Q: What does DFT (LDA) give for Ti4AlSi3 (Pm, No. 6) (-2.4% biaxial strain in the (010) plane)?
A: The theoretical band gap is 0.00 eV.